Calculated properties

With PET-OMat-S (machine-learned potential), we obtain for the nickel zinc arsenide NiZnAs [Pmn2$_{1}$, orthorhombic] (remark: without LO-TO splitting) a maximum zone-center phonon frequency (no LO-TO splitting) of 242 cm⁻¹.